Simulation summary

compound & space group & system & method & remark & result \\
\hline
monoclinic hafnium(IV) oxide & P2_1/c & Al replacing Hf next to Zr replacing Hf (Al_Hf–Zr_Hf), charge -1, atom: Zr with 7 O at 2.04 to 2.33 Å, part of the defect & HSE06 ΔSCF on r2SCAN geometries & such values missed their lab check, which had only other elements & Zr 3d core-level binding energy shift relative to substitutional Zr on the Hf site in charge state 0 -0.07 eV \\
amorphous ZrO2 on an amorphous Al2O3 substrate & - & Zr atom (bonded to 5 O at 1.92 to 2.28 Å; 1.8 Å from the defect's centre; 4.5 Å into the amorphous ZrO2 from the interface) at an O vacancy (charge 0; 5.7 Å into the amorphous ZrO2 from the interface) in a stack & PBEsol ΔSCF on HSE06 geometries & atoms' shifts narrowly missed their lab check; one small model of the interface; includes a wider rearrangement of the stack & change in the same atom's Zr 3d binding energy on introducing the defect -0.86 eV; Zr 3d chemical shift due to initial-state effects, relative to the same atom in the defect-free system -0.42 eV; final-state relaxation contribution to the Zr 3d BE shift vs. the same atom with no defect -0.44 eV \\